{"compound": "Zn ad-cluster of 6 atoms on Si(111) with full H termination, one H to each top Si atom", "system": "lowest-energy 3D or upright configuration", "method": "r²SCAN+rVV10", "minimum intra-cluster Zn-Zn bond length [Å]": 2.52, "nearest-neighbor distance to a surface H atom [Å]": 2.31, "net atomic charge summed over the cluster, Bader method [e]": 0.17, "Hirshfeld net spin population N↑ − N↓ of the cluster [μB]": 0.0, "cluster/support interaction energy with the isolated cluster kept at its adsorbed geometry (positive for attraction) [eV]": 0.70}
{"compound": "SiCl₄* → SiCl₃* + Cl* on Mo(321)", "method": "harmonic transition-state theory on optB88-vdW//rev-vdW-DF2", "remark": "the same calculation in rev-vdW-DF2 missed its lab check on barriers; further bonds break past the saddle", "log10(k_f/s⁻¹) at 200 °C": 13.0, "log10(k_f/s⁻¹) at 300 °C": 13.0, "log10(k_f/s⁻¹) at 400 °C": 13.0, "log10 of the reverse rate coefficient in s⁻¹ per surface site at 300 °C, for unit coverages of the reacting species": -7.5, "log₁₀ of the surface reaction probability per collision from the gas phase at 300 °C": 0.0}